Computed values

adsorbate-free Ru (0001) facet, C atom (bonded to O and 2 C, and to Ru of the surface; C-O 1.42 Å, C-C 1.44 to 1.50 Å, C-surface Ru 2.11 Å) of intact adsorbed hexafluoroacetylacetone (enol), θ = 0.99 nm⁻² by r²SCAN ΔSCF on r²SCAN+rVV10 geometries (remark: not checked against measurements) -> core-level C 1s binding-energy shift (relative to C bonded to O and 2 C in gaseous Hhfac, 1.31, 1.36 and 1.52 Å from its heavy neighbours, after adding the adsorbate-free surface's work function) -3.43 eV, initial-state part of the C 1s shift (relative to C bonded to O and 2 C in gaseous Hhfac, 1.31, 1.36 and 1.52 Å from its heavy neighbours, after adding the adsorbate-free surface's work function) -0.50 eV, final-state (screening) part of the C 1s shift (relative to C bonded to O and 2 C in gaseous Hhfac, 1.31, 1.36 and 1.52 Å from its heavy neighbours, after adding the adsorbate-free surface's work function) -2.93 eV